Q: What does DFT-HSE06 give for monoclinic Li4SnSiS6 (Cm)?
A: The lowest Γ-point phonon frequency excluding acoustic modes (imaginary reported as negative) is 82.52 cm^-1.

Task: estimate the PET-MAD-S 1.6 (machine-learned potential) result for trigonal SrMg2Bi2 (P-3m1).
Answer: lowest Γ-point phonon frequency excluding acoustic modes (imaginary reported as negative) 56.30 cm^-1